We ran r²SCAN on an O atom (neighbours Zn at 1.88 Å (which has 4 O), Zn at 1.91 Å (4 O), Zn at 1.93 Å (4 O); 2.98 Å from the defect) at an O vacancy (charge 0; the missing O was bonded to 2 In, 1 Ga and 1 Zn; nearest metals In at 2.3 Å, In at 2.4 Å, Zn at 2.5 Å, Ga at 3.0 Å and Zn at 3.2 Å) in amorphous 2:1:3 indium-gallium-zinc oxide (remark: such values missed their lab check; a learned potential made the glass) and found that its ¹⁷O C_Q is 5.69 MHz and its electric field gradient asymmetry parameter is 0.24. We ran HSE06 on r2SCAN geometries on an O atom (bonded to 3 Ga and 1 Zn at 1.83 to 2.21 Å) in Ga-Zn-O in the amorphous phase (Ga:Zn at. ratio 1:1) (pristine structure from quench run 3) (remark: such values missed their lab check; a learned potential made the glass; the sign means little, as η is near 1) and found that its ¹⁷O C_Q is -3.12 MHz. We ran r²SCAN on an O atom (bonded to 1 In and 2 Ga; to 2 In and 2 Ga without the defect; 3.89 Å from the defect) at an O vacancy (charge +2; the missing O was bonded to 3 Ga; nearest metals Ga at 2.2 Å, Ga at 2.2 Å, Ga at 2.8 Å, Ga at 2.9 Å and Ga at 3.5 Å) in In-Ga-O in the amorphous phase (In:Ga at. ratio 1:1) (remark: such values missed their lab check; a learned potential made the glass) and found that its ¹⁷O C_Q is 3.76 MHz and its electric field gradient asymmetry parameter is 0.55. When an O atom (bonded to 3 Ga; 3.70 Å from the defect) at interstitial H (charge -1; as H on metal; nearest metals Ga at 1.7 Å, Zn at 1.9 Å, Ga at 2.5 Å, Ga at 2.6 Å and Ga at 3.2 Å) in amorphous In-Ga-Zn oxide (In:Ga:Zn = 1:4:1) is calculated with r²SCAN (remark: such values missed their lab check; a learned potential made the glass; usually not the lowest form at this charge), the ¹⁷O C_Q is 5.16 MHz and the electric field gradient asymmetry parameter is 0.27.